DFT results

r²SCAN run on CuAg2LaF8 in P-1, no. 2 (remark: has imaginary modes; may be too low, without LO-TO splitting) finished: upper limit of the phonon spectrum = 548 cm⁻¹
r2SCAN+U run on MnNiMg14O16 in P4/mmm, no. 123, at 600 K finished: median mean free path of heat-carrying phonons = 67 nm, median phonon group velocity (heat-carrying modes) = 5.8 km/s, κ-weighted median phonon relaxation time = 12 ps